| Formula | Space group | System | Method | Remark | Result |
|---|---|---|---|---|---|
| PbGaTe | R-3m | - | vdW-DF-cx | - | density of states within about 0.2 eV of the Fermi energy 0.535 states/eV per atom |
| Zr2N2S | P-3m1 | - | r2SCAN | - | lowest Γ-point phonon frequency excluding acoustic modes (imaginary reported as negative) 163.3 cm^-1 |
| carbon dioxide | P6222 | - | SevenNet-l3i5 (machine-learned potential) | - | total-energy difference E − E_P6422 -2.29 meV/atom |
| VFeLa2S6 | Fm-3m | - | PW91 | doubtful: it includes the strain energy of another functional's geometry | enthalpy of formation -1.23 eV per atom |
| zirconium titanate | Cm | +2% biaxial strain in the (001) plane | PBEsol | - | hole eff. mass (directional harmonic avg.) 1.536 m₀; ΔE vs. the undeformed cell 6.906 meV/atom; average in-plane stress (tensile positive) 4.361 GPa |
| NiPt3GeSi3 | Pm | +0.8% biaxial strain in the (001) plane | MACE-MPA-0 (machine-learned potential) | - | V/N 15.1 Å³ per atom |
| LiCu2SbI6 | P4/m | - | HSE06 | - | theoretical band gap 0.43 eV |
| LiCuZrS3 | Cmcm | +1.5% biaxial strain in the (001) plane | PBE | - | largest S–ligand distance in the first coordination shell 2.333 Å; (001) out-of-plane strain -0.398 % |
| CrMo2Ta3N6 | P3m1 | +0.5% biaxial strain in the (0001) plane | MACE-MPA-0 (machine-learned potential) | - | V/N 10.3 Å³ per atom |
| copper indium oxide | P3m1 | -2.25% biaxial strain in the (0001) plane | PBEsol+U | - | density of states within about 0.2 eV of the Fermi energy 0.378 states/eV per atom; mean carrier speed at the Fermi energy 1.892 10⁵ m/s |
| γ-Si3N4 | Fd-3m | +2.4% biaxial strain in the (001) plane | PBEsol | - | average in-plane stress (tensile positive) 12.77 GPa |
| HfScSi | P63/mmc | - | WC | - | density of states within about 0.2 eV of the Fermi energy 1.058 states/eV per atom |
| WSnO5 | I4mm | at 6 GPa | PBE | - | volumetric strain -5.381 % |
| Sn2Mo | P6222 | +0.8% biaxial strain in the (0001) plane | PBEsol | - | (0001) out-of-plane strain -0.494 % |
| Ge13C3 | Cm | - | PBE | doubtful: it includes the strain energy of another functional's geometry | enthalpy of formation 0.43 eV per atom |
| HfSSe | P3m1 | P3m1 order with 25% unlike pairs | PBE+D3(BJ) | - | V/N 22.9 Å³ per atom |